Computed values

1. CH3CH(CH3)OH* dissociation to CH3CH(CH2)OH* and H* on the PhEt-covered Mo(110) surface (1.7 PhEt/nm²), 1.75 nm² cell, PhEt: ethylbenzene: harmonic transition-state theory on RPBE//rev-vdW-DF2 (remark: the search may have missed a lower arrangement of the layer; may be too fast, as any rise to the separated fragments isn't counted; the reactant is unbound in this method, so this means little) lg(k_fwd/s⁻¹) at 200 °C 4.6, lg(k_fwd/s⁻¹) at 300 °C 6.0, lg(k_fwd/s⁻¹) at 400 °C 7.0
2. reaction Mo(N(CH3)2)4* → Mo(N(CH3)2)3* + N(CH3)2* on Si-terminated tetragonal MoSi2(112) precovered with 4.8 CH3 per nm², 1.65 nm² cell: harmonic transition-state theory on RPBE//rev-vdW-DF2 (remark: the surface itself rearranges; the layer rearranges into a higher form than its reference, and a lower one may exist; DFT didn't follow the whole path; may be too fast, as any rise to the separated fragments isn't counted; the reactant is unbound in this method, so this means little) lg(k_fwd/s⁻¹) at 200 °C -46.0, lg(k_fwd/s⁻¹) at 300 °C -36.4, lg(k_fwd/s⁻¹) at 400 °C -29.6
3. the reaction Ru(cymene)(chd)* → Ru(cymene)* + chd* on Ru(0001) precovered with 10.1 H per nm², 1.59 nm² cell, chd: 1,3-cyclohexadiene, cymene: p-cymene: harmonic transition-state theory on rev-vdW-DF2 (remark: this method missed its lab check on clean surfaces' barriers; the layer rearranges into a higher form than its reference, and a lower one may exist; the search may have missed a lower arrangement of the layer; the path may rise further; only an estimate, as no saddle converged; may be too fast, as any rise to the separated fragments isn't counted) lg(k_fwd/s⁻¹) at 200 °C 1.8, lg(k_fwd/s⁻¹) at 300 °C 3.8, lg(k_fwd/s⁻¹) at 400 °C 5.2
4. reaction Rh(EtCp)(cod)* → Rh(cyclo[CH2CH2CHCHCH2CHCHCH])(EtCp)* + H* on Rh(111) precovered with 7.6 O per nm², 1.57 nm² cell, cod: 1,5-cyclooctadiene: harmonic transition-state theory on optB88-vdW//rev-vdW-DF2 (remark: the same calculation in rev-vdW-DF2 missed its lab check on clean surfaces' barriers; includes a transfer of charge that depends on the cell, and is probably overstated; the layer has a lower arrangement that the search missed; the layer rearranges into a higher form than its reference, and a lower one may exist; the search may have missed a lower arrangement of the layer; may be too fast, as any rise to the separated fragments isn't counted) lg(k_fwd/s⁻¹) at 200 °C 2.5, lg(k_fwd/s⁻¹) at 300 °C 4.2, lg(k_fwd/s⁻¹) at 400 °C 5.4
5. Al(N(CH3)2)3(ads) + ZrF4(ads) → Al(N(CH3)2)3F(ads) + ZrF3(ads) on Al-terminated D0₂₃-ZrAl3(110): harmonic transition-state theory on rev-vdW-DF2 (remark: this method missed its lab check on barriers) log10 of the forward rate constant in s⁻¹ at 200 °C, per site at unit coverages -3.1, log10 of the forward rate constant in s⁻¹ at 300 °C, per site at unit coverages -0.1, log10 of the forward rate constant in s⁻¹ at 400 °C, per site at unit coverages 2.0, log10 of the backward rate constant in site⁻¹ s⁻¹ at 300 °C and unit coverages 8.7
6. CH3OH(ads) → CH3O(ads) + H(ads) on MeCp-covered Ir(111) (1.9 MeCp/nm²), 1.61 nm² cell: harmonic transition-state theory on r2SCAN+rVV10//rev-vdW-DF2 (remark: the same calculation in rev-vdW-DF2 missed its lab check on clean surfaces' barriers) lg(k_fwd/s⁻¹) at 200 °C 6.9, lg(k_fwd/s⁻¹) at 300 °C 7.6, lg(k_fwd/s⁻¹) at 400 °C 8.2, log10 of the backward rate constant in site⁻¹ s⁻¹ at 300 °C and unit coverages 7.7
7. the reaction Hf(N(CH3)2)4(NH2)* → Hf(N(CH3)2)4* + NH2* on Hf/N-terminated HfN(100): harmonic transition-state theory on optB88-vdW//rev-vdW-DF2 (remark: the same calculation in rev-vdW-DF2 missed its lab check on barriers) lg(k_fwd/s⁻¹) at 200 °C 2.6, lg(k_fwd/s⁻¹) at 300 °C 4.5, lg(k_fwd/s⁻¹) at 400 °C 5.8, log10 of the backward rate constant in site⁻¹ s⁻¹ at 300 °C and unit coverages 9.1
8. reaction Ni(CH2CHCH2)(Cp)* → Ni(Cp)* + CH2CHCH2* on Al-terminated NiAl(100): harmonic transition-state theory on rev-vdW-DF2 (remark: this method missed its lab check on barriers; the saddle has no imaginary mode on a rigid slab; the barrier may be too low, as DFT didn't follow the whole path) lg(k_fwd/s⁻¹) at 200 °C 11.3, lg(k_fwd/s⁻¹) at 300 °C 11.5, lg(k_fwd/s⁻¹) at 400 °C 11.6, log10 of the backward rate constant in site⁻¹ s⁻¹ at 300 °C and unit coverages 0.6, log₁₀ of the surface reaction probability per collision from the gas phase at 300 °C 0.0